When an In atom (bonded to 6 O; to 5 O without the defect; 3.00 Å from the defect) at interstitial H (charge -1; as a hydroxyl; nearest metals Zn at 2.4 Å, Zn at 2.5 Å, In at 2.7 Å, In at 2.8 Å and In at 3.0 Å) in amorphous In-Zn oxide (In:Zn = 2:1) is calculated with r2SCAN meta-GGA (remark: not checked against measurements; a learned potential made the glass; metals trap two of the electrons, and in HSE06 such forms are almost never as stable as charge +1; includes a lasting rearrangement of the glass; without the cell's charged background, about 0.2 eV higher per unit of positive charge; with the core hole its sign may differ), the initial-state In 1s core-level shift (CLS) from the mean In binding energy in the defect-free film is -0.46 eV and the initial-state contribution to the In 1s binding energy shift, referenced to the same atom with no defect present is -0.19 eV. We ran r2SCAN meta-GGA on an In atom (with a share of the trapped electrons; neighbours O at 2.13, 2.19, 2.19 and 2.22 Å; nearest metal In at 3.01 Å; 1.68 Å from the defect) at an O vacancy (charge 0; the missing O was bonded to 3 In; nearest metals In at 1.7 Å, In at 1.9 Å, In at 2.0 Å, In at 3.6 Å and Zn at 3.7 Å) in amorphous In-Ga-Zn oxide (In:Ga:Zn = 3:1:1) (remark: not checked against measurements; a learned potential made the glass; with the core hole its sign may differ) and found that its initial-state In 1s core-level shift (CLS) from the mean In binding energy in the defect-free film is 0.53 eV and its initial-state contribution to the In 1s binding energy shift, referenced to the same atom with no defect present is 0.54 eV.